[SevenNet-l3i5 (machine-learned potential)] ScTi2AlO6 (#146): lowest zone-center optical phonon frequency (negative if imaginary) = 174.4 cm⁻¹
[MVS] Co3CuAl4 (#10): theoretical band-gap energy = 0.0 eV